Simulation summary

Compound; Symmetry; Case; Theory; Result
CaZn₂Sb₂; No. 164; -; HSE06, intrinsic part, bands filled at 300 K; "spin Hall conductivity σSH from the HSE06 hybrid functional 2 ħ/e S/cm; HSE06 intrinsic SHC for a spin current polarized along its flow direction 0 ħ/e S/cm"
Y₃Si₆N₁₁; No. 100; -; DFT (r2SCAN); "density ρ 4.12 g/cm^3; energy relative to competing phases -44 meV/atom; E_coh per atom 6.19 eV/atom"
cadmium(II) oxide; No. 194; temperature: 300; Boltzmann equation in PET-MAD, on a structure that the potential relaxed and DFT didn't; "Tr(κL)/3 at 300 K (BTE, ML interatomic potential) 17.46 W/(m K); phonon thermal conductivity in the direction of highest conductivity at 300 K from Boltzmann transport calculations with an ML potential 24.82 W/(m K); κL along the lowest-κ direction at 300 K (MLIP, BTE) 13.78 W/(m K); κph anisotropy ratio (max/min, 300 K, MLFF + BTE) 1.80; directionally averaged lattice thermal conductivity κL of the isotopically pure crystal at 300 K from the phonon BTE with an ML potential 17.91 W/(m K); mean relative phonon linewidth at 300 K (BTE, machine-learning potential) 2.92 %"
ZrNi5B2; Immm; -; DFT (r2SCAN); E_f -0.46 eV/atom
Ag₅BiO₄; No. 14; -; DFT (r2SCAN); net spin moment 0.00 μB per atom
TiSn₄O₁₀; No. 2; (012) face; r2SCAN+rVV10; surface energy σ 1.58 J/m2
RbGdS₄; No. 125; -; r2SCAN+rVV10; net spin moment 0.00 μB per atom
Si(SeO₄)₂; No. 15; -; r2SCAN+rVV10; "shear modulus G 15 GPa; Young's modulus 36 GPa"
ordered Mg₀.₈Cd₀.₂Se; No. 156; -; phonons at Γ and the response to a field (r2SCAN); "DC dielectric constant specified in the AMSET settings 7.3; effective POP energy 37 meV"
β-disodium disulfide; No. 194; -; r2SCAN+rVV10; net spin moment 0.00 μB per atom
ordered ZnSe₀.₅S₀.₅; No. 115; -; phonons at Γ and the response to a field (r2SCAN); "DC dielectric constant specified in the AMSET settings 9.0; effective POP energy 36 meV"
ThZnAsN; No. 166; -; DFT (r2SCAN); r2SCAN electronic dielectric constant 10.53
RuIr2; P-3m1; -; the bands' velocities (r2SCAN, with PBEsol's spin-orbit correction); unscreened free-carrier plasma energy (r2SCAN meta-GGA, any SOC correction included) 9.06 eV
Mg2CoGa3; Cmcm; -; DFT (r2SCAN); "shear modulus G 46 GPa; Young's modulus 117 GPa"
NiRhSn4; P4/mmm; -; DFT (r2SCAN); "shear modulus G 38 GPa; Young's modulus 102 GPa"
TbAu₂Si₂; No. 139; (112) face; DFT (r2SCAN); surface energy σ 1.07 J/m2